## NiPtFe$_2$ (Pmmm, no. 47), -1.2% uniaxial strain along [010]
PBEsol results
theoretical energy band gap: 0.00 eV

## Cs2PbO3 (Cmcm)
PBE results
remark: doubtful
direction-averaged hole mass m$_h$ (harmonic mean): 2.768 m₀